Computed values

Formula	Symmetry	Case	Method	Remark	Result	measured
Pt3Al	Pm-3m	+0.8% biaxial strain in the (110) plane	DFT (r2SCAN)	-	density 17.12 g cm⁻³; mean nearest-neighbor separation 2.732 Å; minimum first-shell distance around Al 2.732 Å; longest Al–neighbour distance in the first coordination sphere 2.772 Å; relative change in the (110) interplanar spacing -0.649 %	unstrained Pt3Al (phase not stated): density 17.453 g/cm³ (X-ray)
Cu2ZnSnSe2Te2	Fmm2	-	DFT (r2SCAN)	-	density 5.820 g cm⁻³; mean nearest-neighbor separation 2.497 Å; cell length a 8.318 Å; cell length b 8.416 Å; c-axis length 11.81 Å; average nearest-neighbor distance at the 4-coordinate Zn site 2.571 Å	-
AuIn2O6Sc	P-1	-	DFT (r2SCAN)	-	density 7.783 g cm⁻³; mean nearest-neighbor separation 2.061 Å; cell length a 3.306 Å; cell length b 5.368 Å; c-axis length 6.961 Å; mean separation ⟨d⟩ between scandium and its 6 closest neighbors 2.134 Å	-
Bi3SbTi4Zr4	Amm2	-	DFT (r2SCAN)	-	density 8.220 g cm⁻³; mean nearest-neighbor separation 2.868 Å; cell length a 5.890 Å; cell length b 5.890 Å; c-axis length 15.20 Å; mean separation ⟨d⟩ between bismuth and its 9 closest neighbors 3.008 Å	-
BeGe2P4Sn	I-4	-	DFT (r2SCAN)	-	density 3.979 g cm⁻³; mean nearest-neighbor separation 2.276 Å; cell length a 5.672 Å; average nearest-neighbor distance at the 4-coordinate Sn site 2.570 Å	-
TaIrPtZn	I-4m2	-	DFT (r2SCAN)	-	density 17.56 g cm⁻³; mean nearest-neighbor separation 2.742 Å; cell length a 3.991 Å; c-axis length 7.524 Å; average nearest-neighbor distance at the 12-coordinate Ir site 2.769 Å	-
Ni3Si3Ti2Zr	P3m1	-	hybrid DFT (HSE06)	-	density 5.599 g cm⁻³; mean nearest-neighbor separation 2.384 Å; cell length a 3.964 Å; c-axis length 9.750 Å; average nearest-neighbor distance at the 8-coordinate Ni site 2.431 Å	-
Ca2CuO2F2	I4/mmm	-	DFT (r2SCAN)	-	density 3.995 g cm⁻³; mean nearest-neighbor separation 2.090 Å; cell length a 3.772 Å; c-axis length 12.48 Å; average nearest-neighbor distance at the 9-coordinate Ca site 2.585 Å	-
Ca8SSeTe6	Pmm2	-	DFT (r2SCAN)	-	density 3.334 g cm⁻³; mean nearest-neighbor separation 2.944 Å; cell length a 6.216 Å; cell length b 10.49 Å; c-axis length 9.145 Å; mean separation ⟨d⟩ between calcium and its 4 closest neighbors 3.054 Å	-
Cr5S4	I4/m	-	DFT (r2SCAN)	not the ground state; doubtful	density 4.040 g cm⁻³; mean nearest-neighbor separation 2.445 Å; cell length a 9.390 Å; c-axis length 3.619 Å; mean radius of the first coordination shell around the chromium site 2.628 Å	-
Al5In	Pmmm	-	DFT (r2SCAN)	-	density 3.905 g cm⁻³; mean nearest-neighbor separation 2.785 Å; cell length a 2.960 Å; cell length b 4.001 Å; c-axis length 8.967 Å; average nearest-neighbor distance at the 12-coordinate In site 3.035 Å	-
ZrSn2C3	Imm2	-	DFT (PBEsol)	-	density 6.268 g cm⁻³; mean nearest-neighbor separation 2.184 Å; cell length a 3.566 Å; cell length b 10.76 Å; c-axis length 5.034 Å; average nearest-neighbor distance at the 4-coordinate Sn site 2.190 Å	-